cuprite (copper(I) oxide), Ti_i center
functional: HSE06
remark: this charge state isn't settled
shortest Ti–O bond length, q = +3: 1.99 Å
shortest Ti–O bond length, q = +2: 1.80 Å

MnCl2(10-14) surface, reaction Mn(CO)2* + 2 Cl* → Mn vacancy + MnCl2(CO)2(g) at a top Mn atom (originally bonded to 5 Cl), 1.58 nm^2 surface supercell
functional: ωB97M-V//r²SCAN+rVV10
remark: not checked against measurements; a state may be metastable; another spin state is close in energy
energy to desorb the etch product: 2.47 eV

NH3 adsorbed on Ru(0001) precovered with 0.6 cymene per nm², 1.59 nm² cell, cymene: p-cymene
functional: rev-vdW-DF2
remark: this method missed its lab check on clean surfaces
adsorption energy, with more negative values meaning stronger binding: -1.03 eV

reaction OsS2(g) → OsS(g) + S(g)
functional: ωB97M-V//ωB97X-D3(BJ)
remark: not checked against measurements
bond dissociation energy at 0 K: 4.63 eV

cubic yttria, Nb_Y center, Wyckoff 8a site, 6-fold coordinated by O, mean neighbour distance 2.28 Å
functional: r²SCAN with HSE06 band edges
ZPL for capture of a valence-band hole (initial charge state +1): 3.69 eV
lattice reorganization energy λ (h⁺ capture, initial q = +1): 1.06 eV
mean phonon energy of the q → q + 1 hole-capture transition with q = +1: 67 meV
lower limit of the Huang-Rhys parameter for hole capture at q = +1: 15.8
classical barrier height E_b for nonradiative h⁺ capture at q = +1: 1.63 eV
emission FWHM at room temperature for hole capture in charge state +1: 0.68 eV

Zn_Co in CoSi(100) (Co/Si-terminated, site depth 0.9 Å), Zn displaced from the lattice site after relaxation
functional: rev-vdW-DF2
remark: this method missed its lab check on pure metals
E_segr from a like site at 4.3 Å depth to this site (negative if exothermic): -1.14 eV

diamond (carbon), Al_C center, spin state with total moment 1 μB for defect charge 0 and 0 μB for defect charge -1
functional: HSE06
remark: such values missed their lab check
relaxation energy in charge state 0, from the equilibrium geometry of charge state -1: 0.20 eV
Huang–Rhys factor in charge state 0, starting from the geometry of charge state -1: 1.8
effective vibrational quantum ħΩ at charge 0 along the generalized coordinate Q between charge states 0 and -1: 108 meV
relaxation energy in charge state -1, from the equilibrium geometry of charge state 0: 0.25 eV
Huang–Rhys factor in charge state -1, starting from the geometry of charge state 0: 2.0
effective vibrational quantum ħΩ at charge -1 along the generalized coordinate Q between charge states 0 and -1: 123 meV

interstitial C at the (011) twin boundary in MnP-type NiSi, 1.51 solute atoms per nm²
functional: PBEsol + Landauer transport
remark: the same calculation in r2SCAN missed its lab check on pure metals' clean boundaries; may not be converged
segregation-induced change in GB specific resistance: -0.17 fΩ m²
area-specific resistance: 1.61 fΩ m²
mean reflection coefficient for electrons: 47.9 %
ballistic Landauer conductance per unit area: 0.2971 ×10¹⁵ S/m²

gas-phase reaction TaO(OMe)3 → TaO(OMe)2 + OMe
functional: a collision-limit estimate on PBE0-D3(BJ)
remark: not checked against measurements
log₁₀ of the upper-bound high-pressure-limit rate coefficient in s⁻¹ at 200 °C: -30.9
log₁₀ of the upper-bound high-pressure-limit rate coefficient in s⁻¹ at 300 °C: -22.1
log₁₀ of the upper-bound high-pressure-limit rate coefficient in s⁻¹ at 400 °C: -15.9

PdCd (P4/mmm), relaxed using the r2SCAN functional
functional: PBEsol
ballistic conductance per unit area across the (001) plane: 0.819 ×10¹⁵ S/m²
ballistic conductance per unit area across the (100) plane: 0.598 ×10¹⁵ S/m²
ballistic conductance per unit area across the (110) plane: 0.511 ×10¹⁵ S/m²
ballistic conductance per unit area across the (101) plane: 0.629 ×10¹⁵ S/m²
ballistic conductance per unit area across the (111) plane: 0.606 ×10¹⁵ S/m²

low-density amorphous InGaZnO4 (4.75 g/cm³), O atom (bonded to 1 Ga and 2 Zn; 2.99 Å from the defect) at interstitial H (charge -1; as H on metal; nearest metals Zn at 1.7 Å, In at 2.1 Å, Zn at 2.9 Å, In at 2.9 Å and Ga at 3.3 Å)
functional: r2SCAN
remark: not checked against measurements; a learned potential made the glass; usually not the lowest form at this charge; without the cell's charged background, about 0.2 eV higher per unit of positive charge; with the core hole its sign may differ
initial-state oxygen 1s core-electron binding energy minus its mean value in the film without defects: -0.57 eV
initial-state oxygen 1s core-electron binding energy minus that of the same atom without the defect: -0.23 eV

Ir(111) with its terrace covered by 1.0 F per nm², etch step *Ir + *F → IrF(g) (the Ir is an adatom, and takes F from the terrace), 1.02 nm^2 surface supercell
functional: r²SCAN+rVV10
remark: not checked against measurements; another form of the site takes a further ligand with no barrier; the open-shell product is less sure
reaction energy to the separated products: 4.74 eV

clean Mo(110) surface, reaction HfCl4 → HfCl3* + Cl* at a full inhibitor layer of butanethiol (bound by BuSH → C4H9S* + ½ H2; 5.9 per nm²), cell footprint 1.54 nm², gas pressure set to 10 Pa
functional: transition-state theory on optB88-vdW//r²SCAN+rVV10
remark: not checked against measurements; from a constrained structure, not a true saddle; the final products' energy is unknown; the inhibitors move aside, over an unknown barrier; the top may be a constrained point on the way into the layer; with estimated vibrations
log10(net TOF / s⁻¹) at 150 °C, without competing reactions: -36.6
log10(net TOF / s⁻¹) at 250 °C, without competing reactions: -29.6
log10(net TOF / s⁻¹) at 350 °C, without competing reactions: -24.8

the product complex of the gas-phase ligand exchange WO2Cl2 + Si2H6 → WH(O)2Cl + SiH3SiH2Cl, singlet
functional: r²SCAN-D4//ωB97X-D3(BJ)
remark: not checked against measurements
ΔH_298 with respect to the isolated reactants: 32.5 kJ mol⁻¹

amorphous SiO2 film surface with an areal OH density of 4.1/nm², reaction SiMe(NMe2)3 → SiC7H21N3(H)* (in which the surface's O-H bond parts, with what it took from the surface in brackets; SiMe(NMe2)3 = tris(dimethylamino)(methyl)silane), simulation cell cross-section 1.45 nm²
functional: rev-vdW-DF2//r²SCAN+rVV10
remark: r2SCAN+rVV10 missed its lab check on barriers; one patch of a glass that a learned potential made; the adsorbed and transition states count from slightly different forms of the surface; the reference surface relaxed to a lower form; the slab has a lower form
reaction barrier from the adsorbed state: 0.25 eV

amorphous MoO3 with 4.1 OH per nm² (a model of molybdenum's native oxide), MoO2Br2 adsorbed, 1.46 nm² cell
functional: optB88-vdW//r²SCAN+rVV10
remark: not checked against measurements; one patch of a glass that a learned potential made
molecular adsorption energy, E(surface + molecule) − E(surface) − E(molecule): -0.99 eV

H-capped 4H-SiC(0001), neutral As atom on Si's site, slab area 0.98 nm² per cell
functional: HSE06-D3(BJ)//r²SCAN+rVV10
remark: a state is metallic, and so sensitive to the k-mesh; its electronic state is in doubt; its k-points omit Γ, so the gap may be too wide
computed gap of the thin slab with its surface states (with As in the top atomic layer): 0.00 eV
computed gap of the thin slab with its surface states (with As in the third atomic layer): 0.00 eV
computed gap of the thin slab with its surface states (with As in the fifth atomic layer): 0.00 eV

β-silicon nitride (P6_3/m), C_N-C_N pair, charge -1, spin 1/2, on the N site with 3 Si at a mean 1.73 Å and the N site with 3 Si at a mean 1.73 Å, about C3h symmetry, nucleus: C with 3 Si at 1.78 Å, part of the defect and with the most spin, mean of 2 alike
functional: r²SCAN on HSE06 geometries
remark: this charge is never the stable one
net unpaired spin inside the atomic Voronoi polyhedron: 0.407 electrons

RuAl (ruthenium aluminide) (Pm-3m), under equibiaxial tensile strain in the (100) plane, relaxed along the normal
functional: RPBE
remark: past the first instability in r2SCAN
average biaxial true stress at 12% equibiaxial strain: 25.8 GPa
average biaxial true stress at 14% equibiaxial strain: 27.5 GPa
average biaxial true stress at 16% equibiaxial strain: 28.4 GPa
average biaxial true stress at 18% equibiaxial strain: 27.5 GPa

ZnSe (zinc(II) selenide) (F-43m), (110) APB, after in-plane rigid-body translation from the ideal structure, free electron concentration 10×10²⁰ cm⁻³
functional: r2SCAN
remark: not checked against measurements
fault energy per unit area: 765 mJ/m²

SiClI3* on Si-terminated TiSi2(021) (C49 phase, cell with a < c < b)
functional: rev-vdW-DF2
remark: some starts fell apart, so it may be short-lived
ΔE_ZPE upon adsorption: 0.01 eV
total net Bader charge summed over the adsorbate atoms: -0.02 e
work function shift on adsorption at 1 adsorbate per 1.36 nm²: -0.06 eV
highest harmonic wavenumber of the adsorbate: 534 cm⁻¹

3C polytype of SiC (F-43m) with bismuth substituting for 3.12% of the carbon at a dopant density of 1.5×10²¹ cm⁻³, neutral dopants arranged periodically, fixed undoped r2SCAN cell, without spin-orbit interaction
functional: HSE06 on r²SCAN geometries
remark: not checked against measurements
spectral weight retained by the unfolded band at E_F: 69 %
site-projected band weight on Bi (Fermi surface): 6.1 %
percentage contribution of the replaced atom to the undoped band at the Fermi level: 0.9 %

single F atom on hydroxylated monoclinic-phase HfO2(001) with a bridging OH density of 7.6 nm⁻², coverage of 0.95 nm⁻²
functional: RPBE-D3//r²SCAN+rVV10
remark: not checked against measurements; a bond of the surface opens
E_ad (negative values indicate attraction to the surface): -2.51 eV
E_ads (vs. ½ F2): -1.53 eV

SnO2 (P42/mnm) heavily doped with F to 1.7×10²¹ cm⁻³ (3.12% substitution of O), neutral dopants arranged periodically, fixed undoped r2SCAN cell, without spin-orbit interaction
functional: r2SCAN
remark: the same calculation in HSE06 missed its lab check
optical band gap widening of the undoped host with the same number of electrons in the rigid-band model: 1.818 eV
m*_e,opt of the undoped host in the RBA at matched carrier density: 0.454 m0
unscreened plasma energy of the undoped host in the rigid-band approximation at the same electron concentration: 2.29 eV